First-principles data

- W (space group Pm-3n, #223), interstitial nickel diffusion: r²SCAN (remark: not checked against measurements; activation energies built on it missed their lab check) migration energy for three-dimensional diffusion 0.60 eV
- ZrO2(-111) (monoclinic, hydroxylated, bridging OH at 4.5 nm⁻²), surface O atom (bonded to 3 Zr, and to Si of the adsorbate; 1.1 Å below the adsorbate-free surface's top heavy atom) beside intact adsorbed SiH2(NEt2)2, coverage 0.75 per nm²: PBEsol ΔSCF on r2SCAN+rVV10 geometries (remark: its lab check passed, but had no case like this; a bond of the surface opens) O 1s core ionization energy (relative to the vacuum level of the surface with no adsorbate, calibrated using one experimental peak) 535.37 eV, O 1s BE shift from the substrate signal 0.54 eV
- OH/H-terminated Si(100)-(2×1) (one of each per dimer, all OH on the same side of the dimer row), O atom (in C3HCoNO4; bonded to C; accepting an H bond from O; one of 3 alike) of reacted Co(CO)3(NO) (turned into C3HCoNO4 (with H from the slab, on Si)), coverage 0.85 per nm²: r2SCAN ΔSCF on r2SCAN+rVV10 geometries (remark: not checked against measurements; the surface is metastable, as it has a lower form; other products may be lower) O 1s binding energy minus that of O bonded to C in gaseous Co(CO)3(NO) -2.66 eV, initial-state component of the O 1s binding energy shift with respect to O bound to C in gaseous Co(CO)3(NO) -0.86 eV, core-hole screening part of the O 1s CLS relative to O bonded to C in an isolated Co(CO)3(NO) molecule -1.80 eV
- monoclinic HfO2(001)/amorphous SiO2 stack, Hf atom (bonded to 5 O at 1.97 to 2.29 Å; 1.9 Å from the defect's centre; 1.1 Å into the monoclinic HfO2 from the interface) at an O vacancy (charge +1; spin moment 1 μB; 0.7 Å into the monoclinic HfO2 from the interface) in a stack: PBEsol ΔSCF on HSE06 geometries (remark: atoms' shifts narrowly missed their lab check; one small model of the interface; the mean of any spin-split line; the frozen core made Hf's shifts 21% too large in test molecules) Hf 4f binding energy shift with respect to the average peak position within the monoclinic HfO2 without the defect 0.24 eV